Formula & Space group & Case & Theory & Remark & Defect formation energy [eV] \\
\hline
NbMoCN & P-6m2 & neutral missing molybdenum atom, 32-atom host supercell, chemical potentials taken from the elemental phases & PET-MAD-S 1.6 (machine-learned potential) & - & 2.8 \\
Y6Ga2Al & P-62m & neutral Y vacancy (12-fold site), 27-atom cell, from the pure elements & PET-OMat-S (machine-learned potential) & - & 1.2 \\
GaAl3N4 & P-1 & neutral missing nitrogen atom (site 2 of 5), 32-atom host supercell, chemical potentials taken from the elemental phases & PET-OMat-S (machine-learned potential) & - & 4.4 \\
La2MnPt4Si3 & P-4m2 & neutral La interstitial, 30-atom cell, from the pure elements & MACE-MPA-0 (machine-learned potential) & not the ground state & 3.4 \\
Hf2Zr5NbN8 & P2/m & neutral niobium on the zirconium site (site 2 of 2), 32-atom host supercell, chemical potentials taken from the elemental phases & r2SCAN+D3(BJ) & doubtful: it includes the strain energy of another functional's geometry & 1.7 \\
Ba4Sr5Ir & I4/mmm & neutral interstitial strontium, 30-atom host supercell, chemical potentials taken from the elemental phases & DFT-HSE06 & doubtful: it includes the strain energy of another functional's geometry & 1.8 \\
Mo5CuAl2 & P-4m2 & neutral copper on the aluminum site, 32-atom host supercell, chemical potentials taken from the elemental phases & DFT-HSE06 & doubtful: it includes the strain energy of another functional's geometry & 1.5 \\
In7PAs4Sb2 & R3m & neutral missing antimony atom (site 1 of 2), 42-atom host supercell, chemical potentials taken from the elemental phases & DFT-r2SCAN & doubtful & 1.8 \\
BaY3Ru & P63/mmc & neutral missing yttrium atom, 30-atom host supercell, chemical potentials taken from the elemental phases & r2SCAN+D3(BJ) & doubtful: it includes the strain energy of another functional's geometry & 2.5 \\
RuIn2 & P4/mmm & neutral ruthenium on the indium site, 24-atom supercell, In-rich conditions & DFT-PBEsol & - & 2.3 \\
SrPtNiGa2 & P4/nmm & neutral missing gallium atom (4-fold site), 30-atom host supercell, chemical potentials taken from the elemental phases & PET-OMat-S (machine-learned potential) & - & 1.5 \\
InGaS3 & P61 & neutral missing sulfur atom (site 1 of 3), 30-atom host supercell, chemical potentials taken from the elemental phases & DFT-PBEsol & - & 2.2 \\
Ta2Mo3CrC6 & P3m1 & neutral missing tantalum atom (site 1 of 2), 48-atom host supercell, chemical potentials taken from the elemental phases & DFT-r2SCAN & - & 4.3 \\
Sr2AgCu3Sb4 & P-4m2 & neutral missing copper atom (4-fold site), 30-atom host supercell, chemical potentials taken from the elemental phases & DFT-HSE06 & doubtful: it includes the strain energy of another functional's geometry & 0.7 \\
ScZrP2 & R-3m & neutral missing scandium atom, 52-atom host supercell, chemical potentials taken from the elemental phases & mBEEF & doubtful: it includes the strain energy of another functional's geometry & 3.9 \\
InGa6P3As4 & P1 & neutral As vacancy (site 1 of 4), 28-atom cell, from the pure elements & r2SCAN+D3(BJ) & - & 3.8 \\
YGaAl2 & P4/mmm & neutral interstitial yttrium, 32-atom host supercell, chemical potentials taken from the elemental phases & BEEF-vdW & doubtful: it includes the strain energy of another functional's geometry & 1.1 \\
Fr2ZnTe2 & C2/c & neutral missing tellurium atom, 30-atom host supercell, chemical potentials taken from the elemental phases & DFT-HSE06 & - & 3.2 \\
MnRhPt6 & I4/mmm & neutral Rh-on-Pt antisite (site 2 of 2), 32-atom cell, from the pure elements & DFT-PBEsol & - & 0.1 \\
Ga4As3Sb & Pmm2 & neutral missing arsenic atom (site 1 of 2), 32-atom host supercell, chemical potentials taken from the elemental phases & DFT-r2SCAN & - & 3.7 \\
Yb2Pd2In & P4/mbm & neutral ytterbium on the indium site, 40-atom host supercell, chemical potentials taken from the elemental phases & DFT-r2SCAN & doubtful & 0.4 \\
Y2PtGa8 & P4/mmm & neutral missing gallium atom (site 3 of 3), 33-atom host supercell, chemical potentials taken from the elemental phases & SG4 & doubtful: it includes the strain energy of another functional's geometry & 1.1 \\
MgH6Cu3O6Cl2 & P-3m1 & neutral Cl interstitial, 36-atom cell, from the pure elements & WC & doubtful: it includes the strain energy of another functional's geometry & 0.4 \\
ScPtNiSn & F-43m & neutral tin on the platinum site, 32-atom host supercell, chemical potentials taken from the elemental phases & r2SCAN+rVV10 & doubtful: it includes the strain energy of another functional's geometry & 2.6 \\